Relaxed structures from a DFT study of these cases:
- a 2-atom Bi cluster on bare Si(100), with buckled dimers (p(2×2))
- a single Bi adatom on bare Si(100), with buckled dimers (p(2×2))
- a 3-atom Bi cluster on bare Si(100), with buckled dimers (p(2×2))
- a 4-atom Bi cluster on bare Si(100), with buckled dimers (p(2×2))
- a 5-atom Bi cluster on bare Si(100), with buckled dimers (p(2×2))
- a 6-atom Bi cluster on bare Si(100), with buckled dimers (p(2×2))

They can include metastable forms and reference structures, such as a clean host or a free molecule. Learned potentials proposed many of the starting structures, and made any amorphous part.

A slab (Bi5H16Si56, net moment 1 μB), relaxed in r2SCAN+rVV10 with the first 32 atoms held:
77
Lattice="10.8715 0 0 0 10.8715 0 0 0 27.7" pbc="T T F"
H 0.814 0.798 2.007
H 6.227 0.815 2
H 1.92 1.904 2.007
H 7.338 1.927 2
H 3.515 3.532 2.007
H 8.969 3.509 2
H 4.622 4.638 2.007
H 10.08 4.621 2
H 6.25 6.233 2.007
H 0.791 6.251 2
H 7.356 7.34 2.007
H 1.903 7.362 2
H 3.533 8.945 2
H 8.951 8.968 2.007
H 4.644 10.056 2
H 10.057 10.074 2.007
Si 0 0 2.928
Si 5.436 0 2.928
Si 2.718 2.718 2.928
Si 8.154 2.718 2.928
Si 0 5.436 2.928
Si 5.436 5.436 2.928
Si 2.718 8.154 2.928
Si 8.154 8.154 2.928
Si 4.077 1.359 4.287
Si 9.513 1.359 4.287
Si 1.359 4.077 4.287
Si 6.795 4.077 4.287
Si 4.077 6.795 4.287
Si 9.513 6.795 4.287
Si 1.359 9.513 4.287
Si 6.795 9.513 4.287
Si 8.14 0.02 5.635
Si 5.463 2.7 5.65
Si 8.176 5.413 5.631
Si 2.706 5.455 5.645
Si 0.048 8.116 5.645
Si 5.389 8.19 5.639
Si 2.721 10.859 5.649
Si 10.849 2.732 5.652
Si 4.085 4.087 6.934
Si 6.777 6.796 6.877
Si 9.541 9.515 6.891
Si 1.348 1.352 6.961
Si 6.801 1.35 7.076
Si 9.518 4.086 7.072
Si 1.39 6.787 7.105
Si 4.035 9.516 7.09
Si 8.153 8.161 8.143
Si 5.433 5.473 8.241
Si 2.704 2.747 8.261
Si 10.845 10.854 8.297
Si 8.17 2.71 8.459
Si 0.028 5.421 8.481
Si 5.411 10.867 8.456
Si 2.713 8.162 8.556
Si 9.425 6.871 9.614
Si 6.861 9.426 9.629
Si 4.015 1.431 9.749
Si 6.735 4.143 9.661
Si 9.621 1.359 9.764
Si 1.4 3.967 9.788
Si 4.207 6.766 9.798
Si 1.201 9.504 9.868
Si 1.933 0.738 10.544
Si 7.714 5.885 10.836
Si 8.592 10.419 10.814
Si 4.928 3.274 10.874
Si 3.249 4.937 10.891
Si 6.085 7.641 10.947
Si 10.149 8.636 11.003
Si 0.388 2.336 11.183
Bi 8.76 5.102 13.146
Bi 4.059 4.011 13.313
Bi 6.375 8.571 13.435
Bi 9.425 8.031 13.595
Bi 6.203 5.765 14.623

A slab (Bi5H16Si56, net moment 1 μB), relaxed in PBEsol with the first 32 atoms held:
77
Lattice="10.8715 0 0 0 10.8715 0 0 0 27.7" pbc="T T F"
H 0.814 0.798 2.007
H 6.227 0.815 2
H 1.92 1.904 2.007
H 7.338 1.927 2
H 3.515 3.532 2.007
H 8.969 3.509 2
H 4.622 4.638 2.007
H 10.08 4.621 2
H 6.25 6.233 2.007
H 0.791 6.251 2
H 7.356 7.34 2.007
H 1.903 7.362 2
H 3.533 8.945 2
H 8.951 8.968 2.007
H 4.644 10.056 2
H 10.057 10.074 2.007
Si 0 0 2.928
Si 5.436 0 2.928
Si 2.718 2.718 2.928
Si 8.154 2.718 2.928
Si 0 5.436 2.928
Si 5.436 5.436 2.928
Si 2.718 8.154 2.928
Si 8.154 8.154 2.928
Si 4.077 1.359 4.287
Si 9.513 1.359 4.287
Si 1.359 4.077 4.287
Si 6.795 4.077 4.287
Si 4.077 6.795 4.287
Si 9.513 6.795 4.287
Si 1.359 9.513 4.287
Si 6.795 9.513 4.287
Si 8.158 0.024 5.642
Si 5.486 2.706 5.641
Si 10.815 2.742 5.638
Si 8.148 5.404 5.638
Si 2.703 5.486 5.633
Si 0.052 8.145 5.65
Si 2.721 10.827 5.637
Si 5.401 8.16 5.651
Si 1.284 1.3 6.884
Si 4.14 4.153 6.885
Si 6.743 6.739 6.939
Si 9.573 9.555 6.931
Si 6.829 1.365 7.07
Si 9.468 4.07 7.077
Si 1.408 6.833 7.097
Si 4.041 9.48 7.079
Si 2.713 2.727 7.967
Si 8.19 8.118 8.086
Si 10.87 0.019 8.396
Si 5.401 5.446 8.408
Si 10.869 5.452 8.374
Si 5.431 10.858 8.374
Si 8.132 2.721 8.544
Si 2.748 8.159 8.61
Si 1.465 3.972 9.442
Si 3.961 1.478 9.463
Si 6.882 9.383 9.5
Si 9.455 6.878 9.601
Si 9.556 1.346 9.885
Si 6.682 4.096 9.861
Si 1.321 9.603 9.893
Si 4.16 6.746 9.993
Si 2.316 0.645 10.923
Si 0.607 2.345 10.899
Si 4.754 3.131 10.945
Si 7.798 5.892 10.923
Si 10.272 8.653 10.931
Si 8.542 10.305 10.866
Si 3.026 4.845 10.957
Si 6.17 7.698 11.013
Bi 4.294 1.129 12.757
Bi 1.143 4.089 12.935
Bi 7.072 9.436 13.03
Bi 9.156 5.281 13.197
Bi 9.857 8.144 13.556

A slab (Bi5H16Si56, net moment 1 μB), relaxed in rev-vdW-DF2 with the first 32 atoms held:
77
Lattice="10.8715 0 0 0 10.8715 0 0 0 27.7" pbc="T T F"
H 0.814 0.798 2.007
H 6.227 0.815 2
H 1.92 1.904 2.007
H 7.338 1.927 2
H 3.515 3.532 2.007
H 8.969 3.509 2
H 4.622 4.638 2.007
H 10.08 4.621 2
H 6.25 6.233 2.007
H 0.791 6.251 2
H 7.356 7.34 2.007
H 1.903 7.362 2
H 3.533 8.945 2
H 8.951 8.968 2.007
H 4.644 10.056 2
H 10.057 10.074 2.007
Si 0 0 2.928
Si 5.436 0 2.928
Si 2.718 2.718 2.928
Si 8.154 2.718 2.928
Si 0 5.436 2.928
Si 5.436 5.436 2.928
Si 2.718 8.154 2.928
Si 8.154 8.154 2.928
Si 4.077 1.359 4.287
Si 9.513 1.359 4.287
Si 1.359 4.077 4.287
Si 6.795 4.077 4.287
Si 4.077 6.795 4.287
Si 9.513 6.795 4.287
Si 1.359 9.513 4.287
Si 6.795 9.513 4.287
Si 2.705 5.484 5.646
Si 8.159 0.023 5.656
Si 5.484 2.708 5.654
Si 10.817 2.739 5.651
Si 8.148 5.405 5.653
Si 0.05 8.147 5.663
Si 5.402 8.158 5.665
Si 2.72 10.828 5.651
Si 1.292 1.308 6.912
Si 4.133 4.147 6.913
Si 6.748 6.743 6.966
Si 9.569 9.55 6.959
Si 6.826 1.363 7.094
Si 9.473 4.071 7.1
Si 1.404 6.828 7.118
Si 4.045 9.483 7.103
Si 2.717 2.724 8.025
Si 8.188 8.119 8.137
Si 0.002 0.02 8.425
Si 0.001 5.448 8.418
Si 5.401 5.443 8.438
Si 5.431 10.86 8.418
Si 8.134 2.721 8.577
Si 2.745 8.159 8.638
Si 3.962 1.476 9.53
Si 1.467 3.97 9.509
Si 6.882 9.387 9.563
Si 9.457 6.874 9.659
Si 9.557 1.346 9.932
Si 6.686 4.095 9.906
Si 1.322 9.6 9.94
Si 4.155 6.748 10.037
Si 8.541 10.312 10.939
Si 2.331 0.628 11.004
Si 0.607 2.342 10.974
Si 4.771 3.115 11.025
Si 3.028 4.848 11.033
Si 7.798 5.888 10.988
Si 10.28 8.647 11.001
Si 6.158 7.707 11.088
Bi 4.266 1.156 12.924
Bi 1.128 4.091 13.045
Bi 7.064 9.46 13.14
Bi 9.098 5.266 13.316
Bi 9.889 8.148 13.659

A slab (Bi5H16Si56, net moment 1 μB), relaxed in PBEsol with the first 32 atoms held:
77
Lattice="10.8715 0 0 0 10.8715 0 0 0 27.7" pbc="T T F"
H 0.814 0.798 2.007
H 6.227 0.815 2
H 1.92 1.904 2.007
H 7.338 1.927 2
H 3.515 3.532 2.007
H 8.969 3.509 2
H 4.622 4.638 2.007
H 10.08 4.621 2
H 6.25 6.233 2.007
H 0.791 6.251 2
H 7.356 7.34 2.007
H 1.903 7.362 2
H 3.533 8.945 2
H 8.951 8.968 2.007
H 4.644 10.056 2
H 10.057 10.074 2.007
Si 0 0 2.928
Si 5.436 0 2.928
Si 2.718 2.718 2.928
Si 8.154 2.718 2.928
Si 0 5.436 2.928
Si 5.436 5.436 2.928
Si 2.718 8.154 2.928
Si 8.154 8.154 2.928
Si 4.077 1.359 4.287
Si 9.513 1.359 4.287
Si 1.359 4.077 4.287
Si 6.795 4.077 4.287
Si 4.077 6.795 4.287
Si 9.513 6.795 4.287
Si 1.359 9.513 4.287
Si 6.795 9.513 4.287
Si 8.13 0.037 5.642
Si 5.47 2.695 5.641
Si 10.845 2.735 5.649
Si 2.712 5.445 5.646
Si 8.186 5.394 5.636
Si 0.034 8.12 5.63
Si 5.408 8.183 5.627
Si 2.714 10.868 5.646
Si 4.099 4.066 6.933
Si 6.788 6.779 6.871
Si 9.534 9.524 6.881
Si 1.33 1.358 6.963
Si 4.07 9.535 7.045
Si 6.816 1.393 7.096
Si 9.502 4.05 7.095
Si 1.353 6.772 7.067
Si 8.155 8.161 8.131
Si 5.465 5.438 8.238
Si 10.804 0.008 8.294
Si 2.703 2.74 8.265
Si 5.429 0.025 8.432
Si 2.719 8.159 8.414
Si 0.011 5.394 8.47
Si 8.177 2.706 8.569
Si 4.138 6.75 9.648
Si 9.416 6.851 9.606
Si 6.869 9.446 9.595
Si 4.052 1.451 9.748
Si 1.297 9.527 9.716
Si 1.361 3.93 9.779
Si 6.766 4.211 9.779
Si 9.608 1.287 9.883
Si 1.96 0.749 10.475
Si 3.195 4.968 10.833
Si 5.886 7.733 10.82
Si 10.311 8.635 10.799
Si 4.893 3.335 10.871
Si 7.626 6.095 10.921
Si 8.604 10.259 10.964
Si 0.413 2.302 11.235
Bi 5.143 8.774 13.139
Bi 3.971 4.124 13.284
Bi 8.592 6.397 13.38
Bi 8.065 9.431 13.534
Bi 5.792 6.214 14.572

A slab (Bi5H16Si56, net moment 1 μB), relaxed in rev-vdW-DF2 with the first 32 atoms held:
77
Lattice="10.8715 0 0 0 10.8715 0 0 0 27.7" pbc="T T F"
H 0.814 0.798 2.007
H 6.227 0.815 2
H 1.92 1.904 2.007
H 7.338 1.927 2
H 3.515 3.532 2.007
H 8.969 3.509 2
H 4.622 4.638 2.007
H 10.08 4.621 2
H 6.25 6.233 2.007
H 0.791 6.251 2
H 7.356 7.34 2.007
H 1.903 7.362 2
H 3.533 8.945 2
H 8.951 8.968 2.007
H 4.644 10.056 2
H 10.057 10.074 2.007
Si 0 0 2.928
Si 5.436 0 2.928
Si 2.718 2.718 2.928
Si 8.154 2.718 2.928
Si 0 5.436 2.928
Si 5.436 5.436 2.928
Si 2.718 8.154 2.928
Si 8.154 8.154 2.928
Si 4.077 1.359 4.287
Si 9.513 1.359 4.287
Si 1.359 4.077 4.287
Si 6.795 4.077 4.287
Si 4.077 6.795 4.287
Si 9.513 6.795 4.287
Si 1.359 9.513 4.287
Si 6.795 9.513 4.287
Si 8.183 5.397 5.65
Si 0.032 8.123 5.644
Si 5.41 8.181 5.641
Si 8.132 0.036 5.656
Si 5.467 2.697 5.655
Si 10.844 2.736 5.662
Si 2.711 5.446 5.662
Si 2.716 10.866 5.658
Si 6.788 6.78 6.901
Si 9.533 9.524 6.91
Si 1.334 1.359 6.981
Si 4.097 4.065 6.96
Si 6.813 1.393 7.12
Si 9.502 4.053 7.119
Si 1.351 6.774 7.093
Si 4.073 9.534 7.071
Si 8.157 8.161 8.173
Si 10.806 0.015 8.325
Si 2.698 2.738 8.3
Si 5.464 5.436 8.275
Si 5.43 0.025 8.474
Si 0.006 5.397 8.51
Si 2.72 8.16 8.453
Si 8.173 2.711 8.604
Si 6.872 9.446 9.649
Si 4.135 6.746 9.699
Si 9.418 6.857 9.667
Si 4.049 1.452 9.803
Si 1.361 3.932 9.829
Si 6.763 4.212 9.837
Si 1.301 9.538 9.762
Si 9.605 1.29 9.927
Si 1.974 0.74 10.594
Si 3.186 4.971 10.907
Si 5.877 7.739 10.881
Si 10.333 8.63 10.878
Si 4.899 3.325 10.951
Si 7.63 6.094 10.997
Si 8.605 10.264 11.03
Si 0.395 2.317 11.315
Bi 5.082 8.81 13.195
Bi 3.953 4.114 13.385
Bi 8.578 6.398 13.495
Bi 8.031 9.484 13.639
Bi 5.748 6.256 14.71

A slab (Bi6H16Si56), relaxed in r2SCAN+rVV10 with the first 32 atoms held:
78
Lattice="10.8715 0 0 0 10.8715 0 0 0 27.7" pbc="T T F"
H 0.814 0.798 2.007
H 6.227 0.815 2
H 1.92 1.904 2.007
H 7.338 1.927 2
H 3.515 3.532 2.007
H 8.969 3.509 2
H 4.622 4.638 2.007
H 10.08 4.621 2
H 6.25 6.233 2.007
H 0.791 6.251 2
H 7.356 7.34 2.007
H 1.903 7.362 2
H 3.533 8.945 2
H 8.951 8.968 2.007
H 4.644 10.056 2
H 10.057 10.074 2.007
Si 0 0 2.928
Si 5.436 0 2.928
Si 2.718 2.718 2.928
Si 8.154 2.718 2.928
Si 0 5.436 2.928
Si 5.436 5.436 2.928
Si 2.718 8.154 2.928
Si 8.154 8.154 2.928
Si 4.077 1.359 4.287
Si 9.513 1.359 4.287
Si 1.359 4.077 4.287
Si 6.795 4.077 4.287
Si 4.077 6.795 4.287
Si 9.513 6.795 4.287
Si 1.359 9.513 4.287
Si 6.795 9.513 4.287
Si 8.14 0.021 5.638
Si 5.444 2.708 5.643
Si 10.847 2.736 5.638
Si 8.16 5.432 5.643
Si 0.04 8.122 5.642
Si 2.746 10.836 5.642
Si 2.704 5.462 5.65
Si 5.406 8.172 5.65
Si 1.359 1.341 6.902
Si 4.075 4.09 6.947
Si 6.779 6.801 6.947
Si 9.534 9.509 6.902
Si 6.777 1.355 7.051
Si 9.514 4.098 7.051
Si 1.389 6.809 7.101
Si 4.06 9.486 7.101
Si 2.692 2.711 8.223
Si 8.161 8.18 8.223
Si 0.037 10.835 8.236
Si 5.427 5.445 8.305
Si 8.138 2.734 8.408
Si 0.012 5.446 8.456
Si 5.426 10.86 8.456
Si 2.728 8.144 8.58
Si 9.564 1.308 9.59
Si 3.973 1.392 9.678
Si 1.391 3.988 9.714
Si 6.751 4.121 9.734
Si 9.48 6.899 9.678
Si 6.884 9.482 9.714
Si 1.285 9.587 9.833
Si 4.168 6.704 9.873
Si 4.925 3.17 10.837
Si 7.703 5.947 10.837
Si 0.409 2.208 10.868
Si 3.221 4.806 10.932
Si 6.067 7.65 10.931
Si 8.663 10.463 10.868
Si 2.172 0.599 10.956
Si 10.273 8.701 10.956
Bi 4.024 3.689 13.316
Bi 7.184 6.848 13.316
Bi 8.515 0.185 13.493
Bi 10.688 2.355 13.493
Bi 2.534 1.006 13.617
Bi 9.867 8.339 13.617

A slab (Bi6H16Si56), relaxed in r2SCAN+rVV10 with the first 32 atoms held:
78
Lattice="10.8715 0 0 0 10.8715 0 0 0 27.7" pbc="T T F"
H 0.814 0.798 2.007
H 6.227 0.815 2
H 1.92 1.904 2.007
H 7.338 1.927 2
H 3.515 3.532 2.007
H 8.969 3.509 2
H 4.622 4.638 2.007
H 10.08 4.621 2
H 6.25 6.233 2.007
H 0.791 6.251 2
H 7.356 7.34 2.007
H 1.903 7.362 2
H 3.533 8.945 2
H 8.951 8.968 2.007
H 4.644 10.056 2
H 10.057 10.074 2.007
Si 0 0 2.928
Si 5.436 0 2.928
Si 2.718 2.718 2.928
Si 8.154 2.718 2.928
Si 0 5.436 2.928
Si 5.436 5.436 2.928
Si 2.718 8.154 2.928
Si 8.154 8.154 2.928
Si 4.077 1.359 4.287
Si 9.513 1.359 4.287
Si 1.359 4.077 4.287
Si 6.795 4.077 4.287
Si 4.077 6.795 4.287
Si 9.513 6.795 4.287
Si 1.359 9.513 4.287
Si 6.795 9.513 4.287
Si 8.138 0.051 5.644
Si 5.491 2.698 5.643
Si 10.837 2.724 5.649
Si 8.155 5.406 5.649
Si 2.72 5.456 5.646
Si 0.024 8.152 5.646
Si 5.394 8.168 5.637
Si 2.728 10.834 5.638
Si 1.324 1.306 6.922
Si 4.138 4.091 6.92
Si 6.738 6.764 6.922
Si 9.53 9.57 6.92
Si 6.842 1.403 7.114
Si 9.48 4.048 7.079
Si 1.369 6.802 7.058
Si 4.069 9.509 7.075
Si 2.751 2.679 8.104
Si 8.114 8.187 8.104
Si 5.454 0.018 8.415
Si 10.852 0.01 8.368
Si 5.446 5.416 8.367
Si 10.857 5.422 8.388
Si 2.711 8.147 8.49
Si 8.182 2.747 8.624
Si 1.455 3.958 9.519
Si 9.393 6.891 9.519
Si 4.027 1.443 9.623
Si 6.878 9.463 9.624
Si 4.096 6.734 9.8
Si 1.298 9.533 9.8
Si 9.633 1.332 9.951
Si 6.768 4.197 9.951
Si 2.335 0.463 10.903
Si 3.117 4.86 10.888
Si 5.899 7.77 10.904
Si 10.295 8.554 10.887
Si 0.732 2.276 11.014
Si 4.85 3.203 10.958
Si 7.713 6.167 11.014
Si 8.638 10.287 10.959
Bi 1.691 3.96 13.09
Bi 9.397 7.127 13.09
Bi 5.337 8.585 13.393
Bi 3.159 10.771 13.389
Bi 4.413 2.616 13.582
Bi 8.05 9.848 13.582

A slab (Bi6H16Si56), relaxed in r2SCAN+rVV10 with the first 32 atoms held:
78
Lattice="10.8715 0 0 0 10.8715 0 0 0 27.7" pbc="T T F"
H 0.814 0.798 2.007
H 6.227 0.815 2
H 1.92 1.904 2.007
H 7.338 1.927 2
H 3.515 3.532 2.007
H 8.969 3.509 2
H 4.622 4.638 2.007
H 10.08 4.621 2
H 6.25 6.233 2.007
H 0.791 6.251 2
H 7.356 7.34 2.007
H 1.903 7.362 2
H 3.533 8.945 2
H 8.951 8.968 2.007
H 4.644 10.056 2
H 10.057 10.074 2.007
Si 0 0 2.928
Si 5.436 0 2.928
Si 2.718 2.718 2.928
Si 8.154 2.718 2.928
Si 0 5.436 2.928
Si 5.436 5.436 2.928
Si 2.718 8.154 2.928
Si 8.154 8.154 2.928
Si 4.077 1.359 4.287
Si 9.513 1.359 4.287
Si 1.359 4.077 4.287
Si 6.795 4.077 4.287
Si 4.077 6.795 4.287
Si 9.513 6.795 4.287
Si 1.359 9.513 4.287
Si 6.795 9.513 4.287
Si 8.126 0.02 5.641
Si 5.458 2.688 5.645
Si 10.837 2.755 5.635
Si 2.704 5.448 5.646
Si 0.037 8.115 5.639
Si 2.749 10.844 5.637
Si 8.161 5.437 5.651
Si 5.42 8.177 5.653
Si 1.36 1.367 6.877
Si 4.085 4.069 6.93
Si 9.51 9.491 6.887
Si 6.799 6.816 6.968
Si 6.782 1.349 7.09
Si 9.497 4.099 7.073
Si 1.374 6.783 7.091
Si 4.085 9.511 7.088
Si 2.703 2.708 8.219
Si 10.866 10.869 8.152
Si 5.411 5.452 8.275
Si 8.162 8.202 8.293
Si 8.139 2.735 8.459
Si 10.862 5.437 8.489
Si 2.745 8.135 8.488
Si 5.443 10.854 8.515
Si 9.581 1.281 9.622
Si 1.28 9.593 9.626
Si 3.963 1.404 9.709
Si 1.399 3.972 9.707
Si 6.706 4.119 9.773
Si 4.199 6.765 9.804
Si 9.512 6.912 9.793
Si 6.851 9.433 9.824
Si 7.423 6.199 10.545
Si 2.163 0.475 10.887
Si 0.458 2.176 10.882
Si 4.84 3.227 10.896
Si 3.189 4.92 10.884
Si 8.687 10.437 10.94
Si 10.406 8.768 10.955
Si 5.85 7.763 11.199
Bi 10.376 2.802 13.27
Bi 4.055 4.11 13.33
Bi 2.783 10.404 13.284
Bi 8.875 0.185 13.592
Bi 0.158 8.912 13.604
Bi 2.089 2.127 14.641

A slab (Bi6H16Si56), relaxed in PBEsol with the first 32 atoms held:
78
Lattice="10.8715 0 0 0 10.8715 0 0 0 27.7" pbc="T T F"
H 0.814 0.798 2.007
H 6.227 0.815 2
H 1.92 1.904 2.007
H 7.338 1.927 2
H 3.515 3.532 2.007
H 8.969 3.509 2
H 4.622 4.638 2.007
H 10.08 4.621 2
H 6.25 6.233 2.007
H 0.791 6.251 2
H 7.356 7.34 2.007
H 1.903 7.362 2
H 3.533 8.945 2
H 8.951 8.968 2.007
H 4.644 10.056 2
H 10.057 10.074 2.007
Si 0 0 2.928
Si 5.436 0 2.928
Si 2.718 2.718 2.928
Si 8.154 2.718 2.928
Si 0 5.436 2.928
Si 5.436 5.436 2.928
Si 2.718 8.154 2.928
Si 8.154 8.154 2.928
Si 4.077 1.359 4.287
Si 9.513 1.359 4.287
Si 1.359 4.077 4.287
Si 6.795 4.077 4.287
Si 4.077 6.795 4.287
Si 9.513 6.795 4.287
Si 1.359 9.513 4.287
Si 6.795 9.513 4.287
Si 8.142 0.021 5.634
Si 5.442 2.709 5.64
Si 10.847 2.734 5.635
Si 8.159 5.434 5.639
Si 2.703 5.462 5.645
Si 0.041 8.121 5.639
Si 5.407 8.172 5.646
Si 2.747 10.834 5.638
Si 1.358 1.337 6.898
Si 4.072 4.092 6.944
Si 6.778 6.801 6.944
Si 9.537 9.512 6.898
Si 6.778 1.354 7.039
Si 9.514 4.098 7.038
Si 1.392 6.809 7.092
Si 4.057 9.483 7.092
Si 2.688 2.712 8.216
Si 8.162 8.182 8.217
Si 0.04 10.832 8.239
Si 5.426 5.446 8.3
Si 8.139 2.733 8.389
Si 0.013 5.441 8.437
Si 5.429 10.858 8.436
Si 2.726 8.145 8.569
Si 9.56 1.31 9.579
Si 3.973 1.383 9.654
Si 1.378 3.982 9.7
Si 6.753 4.116 9.712
Si 9.489 6.898 9.657
Si 6.886 9.491 9.699
Si 1.286 9.582 9.829
Si 4.164 6.707 9.855
Si 4.92 3.169 10.801
Si 7.7 5.951 10.8
Si 2.178 0.599 10.942
Si 0.411 2.198 10.862
Si 3.222 4.803 10.89
Si 6.069 7.649 10.894
Si 10.266 8.697 10.942
Si 8.667 10.463 10.863
Bi 4.013 3.701 13.273
Bi 7.17 6.851 13.276
Bi 8.539 0.158 13.489
Bi 10.711 2.308 13.49
Bi 2.566 1.019 13.59
Bi 9.847 8.311 13.593

A slab (Bi6H16Si56), relaxed in rev-vdW-DF2 with the first 32 atoms held:
78
Lattice="10.8715 0 0 0 10.8715 0 0 0 27.7" pbc="T T F"
H 0.814 0.798 2.007
H 6.227 0.815 2
H 1.92 1.904 2.007
H 7.338 1.927 2
H 3.515 3.532 2.007
H 8.969 3.509 2
H 4.622 4.638 2.007
H 10.08 4.621 2
H 6.25 6.233 2.007
H 0.791 6.251 2
H 7.356 7.34 2.007
H 1.903 7.362 2
H 3.533 8.945 2
H 8.951 8.968 2.007
H 4.644 10.056 2
H 10.057 10.074 2.007
Si 0 0 2.928
Si 5.436 0 2.928
Si 2.718 2.718 2.928
Si 8.154 2.718 2.928
Si 0 5.436 2.928
Si 5.436 5.436 2.928
Si 2.718 8.154 2.928
Si 8.154 8.154 2.928
Si 4.077 1.359 4.287
Si 9.513 1.359 4.287
Si 1.359 4.077 4.287
Si 6.795 4.077 4.287
Si 4.077 6.795 4.287
Si 9.513 6.795 4.287
Si 1.359 9.513 4.287
Si 6.795 9.513 4.287
Si 8.141 0.021 5.647
Si 10.848 2.734 5.649
Si 5.442 2.709 5.654
Si 8.16 5.433 5.652
Si 2.704 5.461 5.659
Si 0.039 8.124 5.653
Si 5.408 8.171 5.661
Si 2.745 10.836 5.651
Si 1.361 1.339 6.925
Si 9.533 9.512 6.925
Si 4.072 4.091 6.969
Si 6.78 6.799 6.969
Si 6.777 1.354 7.065
Si 9.514 4.098 7.066
Si 1.39 6.809 7.115
Si 4.059 9.486 7.115
Si 2.691 2.712 8.256
Si 5.427 5.445 8.335
Si 8.16 8.181 8.255
Si 0.038 10.834 8.271
Si 8.138 2.733 8.428
Si 0.013 5.444 8.477
Si 5.426 10.86 8.477
Si 2.728 8.144 8.602
Si 9.563 1.314 9.629
Si 3.976 1.389 9.715
Si 9.487 6.899 9.714
Si 1.385 3.989 9.753
Si 6.752 4.115 9.767
Si 6.879 9.485 9.751
Si 4.168 6.708 9.908
Si 1.289 9.581 9.873
Si 0.407 2.21 10.925
Si 4.931 3.162 10.891
Si 7.706 5.943 10.876
Si 8.658 10.468 10.916
Si 2.178 0.593 11.007
Si 3.22 4.811 10.974
Si 6.059 7.657 10.984
Si 10.274 8.697 11.009
Bi 4.032 3.697 13.386
Bi 7.183 6.844 13.383
Bi 8.515 0.185 13.568
Bi 10.696 2.373 13.566
Bi 2.548 0.995 13.694
Bi 9.886 8.329 13.69

A slab (Bi6H16Si56), relaxed in PBEsol with the first 32 atoms held:
78
Lattice="10.8715 0 0 0 10.8715 0 0 0 27.7" pbc="T T F"
H 0.814 0.798 2.007
H 6.227 0.815 2
H 1.92 1.904 2.007
H 7.338 1.927 2
H 3.515 3.532 2.007
H 8.969 3.509 2
H 4.622 4.638 2.007
H 10.08 4.621 2
H 6.25 6.233 2.007
H 0.791 6.251 2
H 7.356 7.34 2.007
H 1.903 7.362 2
H 3.533 8.945 2
H 8.951 8.968 2.007
H 4.644 10.056 2
H 10.057 10.074 2.007
Si 0 0 2.928
Si 5.436 0 2.928
Si 2.718 2.718 2.928
Si 8.154 2.718 2.928
Si 0 5.436 2.928
Si 5.436 5.436 2.928
Si 2.718 8.154 2.928
Si 8.154 8.154 2.928
Si 4.077 1.359 4.287
Si 9.513 1.359 4.287
Si 1.359 4.077 4.287
Si 6.795 4.077 4.287
Si 4.077 6.795 4.287
Si 9.513 6.795 4.287
Si 1.359 9.513 4.287
Si 6.795 9.513 4.287
Si 8.126 0.021 5.636
Si 5.459 2.687 5.642
Si 10.836 2.756 5.632
Si 2.705 5.446 5.641
Si 8.159 5.439 5.648
Si 0.04 8.112 5.636
Si 2.75 10.842 5.632
Si 5.422 8.176 5.651
Si 1.361 1.366 6.87
Si 4.084 4.068 6.924
Si 9.51 9.491 6.878
Si 6.801 6.818 6.972
Si 6.783 1.346 7.081
Si 9.497 4.102 7.062
Si 1.376 6.78 7.083
Si 4.086 9.512 7.079
Si 10.864 -0.001 8.144
Si 2.7 2.709 8.213
Si 5.408 5.448 8.272
Si 8.168 8.207 8.293
Si 8.141 2.734 8.441
Si 10.861 5.438 8.474
Si 2.748 8.132 8.472
Si 5.448 10.849 8.502
Si 9.576 1.282 9.612
Si 1.283 9.589 9.606
Si 3.965 1.398 9.688
Si 1.392 3.972 9.692
Si 6.712 4.116 9.752
Si 4.206 6.777 9.789
Si 9.523 6.916 9.782
Si 6.844 9.427 9.816
Si 7.408 6.222 10.472
Si 3.192 4.921 10.849
Si 2.163 0.474 10.867
Si 0.462 2.169 10.867
Si 4.834 3.231 10.859
Si 10.408 8.779 10.942
Si 8.683 10.436 10.929
Si 5.844 7.767 11.2
Bi 10.396 2.779 13.265
Bi 4.062 4.11 13.294
Bi 2.794 10.395 13.251
Bi 8.897 0.179 13.574
Bi 0.173 8.929 13.582
Bi 2.12 2.117 14.592

A slab (Bi6H16Si56), relaxed in rev-vdW-DF2 with the first 32 atoms held:
78
Lattice="10.8715 0 0 0 10.8715 0 0 0 27.7" pbc="T T F"
H 0.814 0.798 2.007
H 6.227 0.815 2
H 1.92 1.904 2.007
H 7.338 1.927 2
H 3.515 3.532 2.007
H 8.969 3.509 2
H 4.622 4.638 2.007
H 10.08 4.621 2
H 6.25 6.233 2.007
H 0.791 6.251 2
H 7.356 7.34 2.007
H 1.903 7.362 2
H 3.533 8.945 2
H 8.951 8.968 2.007
H 4.644 10.056 2
H 10.057 10.074 2.007
Si 0 0 2.928
Si 5.436 0 2.928
Si 2.718 2.718 2.928
Si 8.154 2.718 2.928
Si 0 5.436 2.928
Si 5.436 5.436 2.928
Si 2.718 8.154 2.928
Si 8.154 8.154 2.928
Si 4.077 1.359 4.287
Si 9.513 1.359 4.287
Si 1.359 4.077 4.287
Si 6.795 4.077 4.287
Si 4.077 6.795 4.287
Si 9.513 6.795 4.287
Si 1.359 9.513 4.287
Si 6.795 9.513 4.287
Si 10.839 2.753 5.646
Si 0.037 8.115 5.649
Si 2.747 10.845 5.646
Si 8.127 0.019 5.651
Si 5.457 2.689 5.656
Si 2.705 5.447 5.656
Si 8.161 5.437 5.66
Si 5.421 8.177 5.663
Si 1.361 1.367 6.9
Si 9.509 9.491 6.909
Si 4.085 4.07 6.952
Si 6.8 6.814 6.988
Si 6.781 1.348 7.106
Si 9.498 4.099 7.087
Si 1.375 6.782 7.108
Si 4.083 9.512 7.103
Si 10.865 10.87 8.184
Si 2.703 2.711 8.253
Si 5.411 5.455 8.306
Si 8.159 8.203 8.323
Si 8.14 2.735 8.48
Si 10.862 5.436 8.512
Si 2.746 8.136 8.512
Si 5.442 10.852 8.539
Si 9.576 1.282 9.662
Si 3.964 1.401 9.747
Si 1.397 3.975 9.747
Si 1.282 9.591 9.664
Si 6.712 4.12 9.806
Si 4.205 6.777 9.84
Si 9.513 6.907 9.828
Si 6.838 9.425 9.86
Si 7.418 6.207 10.594
Si 2.167 0.471 10.94
Si 0.455 2.177 10.932
Si 4.846 3.227 10.938
Si 3.189 4.933 10.926
Si 10.403 8.769 10.997
Si 8.672 10.438 10.981
Si 5.83 7.781 11.283
Bi 10.37 2.807 13.342
Bi 4.071 4.125 13.396
Bi 2.796 10.398 13.356
Bi 8.837 0.177 13.656
Bi 0.147 8.89 13.669
Bi 2.1 2.135 14.744
